compound	space group	method	formation enthalpy [eV per atom]
Al$_{4}$As$_{2}$GaP$_{3}$	Imm2	PET-MAD-S 1.6 (machine-learned potential)	-0.64
B$_{2}$Li$_{2}$Na$_{2}$O$_{5}$	P1	MACE-MPA-0 (machine-learned potential)	-2.29